First-principles data

Formula  System  Method  Remark  Result
α-cristobalite SiO$_2$(101) with a surface OCH$_3$ density of 4.9 nm⁻²  surface O atom (bonded to C and Si, and to Al of the adsorbate; 0.9 Å below the adsorbate-free surface's top heavy atom) beside reacted AlMe3 (split into C2H6Al (on O) and C2H6 (with CH3 from the slab, with no bond to the surface)), surface concentration Γ = 0.61 nm⁻²  r2SCAN ΔSCF on r2SCAN+rVV10 geometries  its lab check passed, but had no case like this; other products may be lower  O 1s BE (vs. E$_{vac}$ of the adsorbate-free surface, one-point calibration to experiment) 538.26 eV; oxygen 1s core-electron binding energy shift (ΔCEBE) from the same level in the substrate 1.41 eV; initial-state O 1s chemical shift referenced to the substrate signal 1.43 eV; ΔBE_final(O 1s) vs. substrate peak -0.02 eV
reaction Ta((CH3)3CN)(N(CH3)2)(NH2)* → Ta((CH3)3CN)(HN(CH3)2)(NH)* on N-terminated ε-TaN(10-11)  -  rev-vdW-DF2  this method puts whole depositions too far uphill  energy of reaction with all species adsorbed separately 0.09 eV